Calculated properties

HSE06 (partly with r²SCAN force constants) + T-matrix and Boltzmann transport run on 4H-SiC, Zn atom occupying a C lattice site, 4H, hexagonal C site, charge state -1, 1 unpaired electron, defect concentration 1×10²⁰ cm⁻³, free-carrier scattering neglected (remark: the same calculation in r2SCAN missed its lab check on dopants that give free carriers; the defect's scattering is probably a little low; leaves out scattering by the defect's spin or reorientation; rough, as its electronic state depends on the k-points) finished: lattice thermal conductivity at 300 K (perpendicular to c) = 98.2 W/(m K), lattice thermal conductivity at 300 K (along c) = 104 W/(m K)